First-principles data

## AlCuSTe (010) surface (Cc), t_film = 4.0 Å
DFT-HSE06 results
calculated bandgap: 3.26 eV

## AlCoHf (10-10) surface (P-62m), t_film = 5.9 Å
DFT-HSE06 results
calculated bandgap: 0.00 eV

## Sn4O3Se3Te2 (Pm)
DFT-r2SCAN results
calculated bandgap: 0.00 eV

## Al2VTi (110) surface (P4/mmm), t_film = 3.8 Å
PBEsol+DMFT results
calculated bandgap: 0.00 eV

## Hg4BeTe5 (010) surface (Cm), t_film = 8.9 Å
DFT-HSE06 results
calculated bandgap: 1.50 eV

## Rh2NiAl (Fm-3m), (110) surface, 6.2 Å film
HISS results
calculated bandgap: 0.00 eV

## AgGe2As3 (010) surface (Cc), t_film = 6.1 Å
vdW-DF-cx results
calculated bandgap: 0.00 eV

## GeSc2Te4 (100) surface (I-4m2), t_film = 8.7 Å
DFT-HSE06 results
calculated bandgap: 1.17 eV

## Ni4CoFe5 (110) surface (P4/mmm), t_film = 3.5 Å
DFT-r2SCAN results
calculated bandgap: 0.00 eV

## Mn2Ti3ZrSc2P4 (Cm)
r²SCAN+rVV10 results
remark: doubtful
calculated bandgap: 0.00 eV

## Hf2NbTe6 (C2/m), sheet, 1 layer
DFT-r2SCAN results
calculated bandgap: 0.00 eV

## WRu12 (Im-3)
DFT-HSE06 results
calculated bandgap: 0.00 eV

## VMoC2, slab cut parallel to the (10-10) plane, approximately 10 Å thick, with B on the outermost C sites
DFT-PBEsol results
calculated bandgap: 0.00 eV

## Nb3HfCN2 (100) surface (Imm2), t_film = 11.0 Å
DFT (LDA) results
calculated bandgap: 0.00 eV

## InScN2 (010) surface (Pmma), t_film = 8.1 Å
DFT-PBEsol results
calculated bandgap: 0.00 eV

## CuYSb2 (100) surface (P4/nmm), t_film = 4.3 Å
DFT-PBEsol results
calculated bandgap: 0.00 eV